germanium (Ge) in #96, (101) facet by DFT-r2SCAN -> VBM depth below vacuum 5.1 eV; vs experimental value: Ge (Fd-3m): ionisation energy 4.8 eV (300 K, photoelectric threshold)
Cs2AgVS4 (011) in #70 by r²SCAN+rVV10 -> VBM depth below vacuum 4.4 eV
Na2MgHfTe4 (111) in #10 by r²SCAN+rVV10 -> VBM depth below vacuum 5.0 eV
Sr2CuPaO6 (11-2) in #14 by DFT-r2SCAN -> VBM depth below vacuum 5.5 eV
strontium oxide (SrO) in #194, (10-10) facet by DFT-r2SCAN -> VBM depth below vacuum 3.6 eV
ordered W0.5Mo0.5O3 (010) in #7 by DFT-r2SCAN -> VBM depth below vacuum 8.5 eV
PtOsP8F24 (11-20) in #160 by r²SCAN+rVV10 -> VBM depth below vacuum 6.2 eV
yttrium(III) telluride (Y2Te3) in #166, (0001) facet by DFT-r2SCAN -> VBM depth below vacuum 6.2 eV
BeGaB3O7 in Pnna, (001) surface by DFT-r2SCAN -> VBM depth below vacuum 6.8 eV
Ba4TiBi4 (100) in #15 by r²SCAN+rVV10 -> VBM depth below vacuum 3.2 eV
Ag3Al5S9 (010) in #9 by r²SCAN+rVV10 -> VBM depth below vacuum 6.0 eV
Be2GaSi2N5 (101) in #4 by DFT-r2SCAN -> VBM depth below vacuum 6.4 eV
rhodium vanadate (RhVO4) in #63, (112) facet by DFT-r2SCAN -> VBM depth below vacuum 6.4 eV
CaPdSn2O6 in Cmmm, (021) surface by r²SCAN+rVV10 -> VBM depth below vacuum 4.9 eV
TlBa2InO5 (010) in #46 by DFT-r2SCAN -> VBM depth below vacuum 5.1 eV
CsBaSiTe3 (001) in #12 by DFT-r2SCAN -> VBM depth below vacuum 3.0 eV
tetragonal BiOBr in P4/nmm, (001) surface by DFT (LDA) -> VBM depth below vacuum 7.2 eV; vs experimental value: BiOBr (P4/nmm): ionisation energy 5.94 eV (as-prepared powder, UPS)
Ba2SrIn2O6 in C2/m, (110) surface by DFT-r2SCAN -> VBM depth below vacuum 4.6 eV
Cu9O10 (1-21) in #2 by r²SCAN+U+rVV10 -> VBM depth below vacuum 5.9 eV
K6Sn2SiS9 (011) in #62 by DFT-r2SCAN -> VBM depth below vacuum 4.8 eV
BaSrSi4 in Pnma, (001) surface by r²SCAN+rVV10 -> VBM depth below vacuum 3.4 eV
Ag2Ta4O11 (11-20) in #167 by DFT-r2SCAN -> VBM depth below vacuum 6.3 eV
Cd14SnTe16 (110) in #121 by r²SCAN+rVV10 -> VBM depth below vacuum 5.1 eV
MgHfGe3O9 in P-1, (10-3) surface by DFT-r2SCAN -> VBM depth below vacuum 7.1 eV